First-principles data

According to HSE06-D3(BJ)//r²SCAN+rVV10, the etch step HCl(g) → Cl (on 1 Ga) + H (on 1 O) (HCl splitting its H-Cl bond, starting over Ga and O) on β-Ga2O3(010) fluorinated to 2.9 terminal F and 8.7 bridging F per nm² (lateral cell size: 1.37 nm²) (remark: the surface is metastable, as it has a lower form) has a calculated Eg of the thin slab before reaction, surface states included of 4.51 eV, a vacuum-aligned HOMO level of the starting slab of -9.85 eV, a lowest unoccupied level of the slab relative to the vacuum level before reaction of -5.34 eV, a calculated Eg of the thin slab at the TS, surface states included of 4.48 eV and a calculated gap between the highest occupied and lowest unoccupied levels of the thin slab with adsorbed products, including surface states of 3.63 eV.

According to HSE06-D3(BJ)//r²SCAN+rVV10, the reaction O-H* + In(acac)3 → O-In(acac)2* + Hacac (first ligand exchange) on hydroxylated α-Al2O3(0001), with 15.3 bridging OH per nm² (1.37 nm² cell) has a calculated thin-slab Eg including surface states prior to reaction of 5.60 eV, a vacuum-referenced highest occupied level of the unreacted slab of -6.36 eV, a slab LUMO energy relative to vacuum before the reaction step of -0.76 eV, a calculated thin-slab band gap including surface states after the reaction and removal of any gaseous product of 4.34 eV, an ε_HOMO of the product slab relative to the vacuum level after removal of any volatile product of -6.01 eV and a slab LUMO energy relative to vacuum after the reaction step (any gaseous product removed) of -1.67 eV.

At the r²SCAN+rVV10 level, the etch step (*Si)(*SiH)2Si(OCH3) + H2O(g) → (*Si)(*SiH)Si(OCH3)(OH) + *SiH2 (H2O breaking the Si-Si chain bond) on slab of Si(110) whose top-layer atoms are each capped with one H (lateral cell size: 1.25 nm²) (remark: its k-points omit Γ, so the gap may be too wide) shows a calculated Eg of the thin slab before reaction, surface states included of 2.08 eV, a calculated Eg of the thin slab at the TS, surface states included of 2.03 eV and a calculated gap between the highest occupied and lowest unoccupied levels of the thin slab with adsorbed products, including surface states of 2.05 eV.

According to HSE06-D3(BJ)//r²SCAN+rVV10, the etch step (*C)2(*CH)CH + H2O(g) → (*C)(*CH)CH(OH) + *CH (H2O breaking the C-C back bond) on C(100)-(2×1):H diamond with one H per dimer C (lateral cell size: 1.01 nm²) (remark: its k-points omit Γ, so the gap may be too wide) has a calculated Eg of the thin slab before reaction, surface states included of 4.62 eV, a vacuum-aligned HOMO level of the starting slab of -5.11 eV, a lowest unoccupied level of the slab relative to the vacuum level before reaction of -0.49 eV, a calculated Eg of the thin slab at the TS, surface states included of 3.23 eV and a calculated gap between the highest occupied and lowest unoccupied levels of the thin slab with adsorbed products, including surface states of 4.30 eV.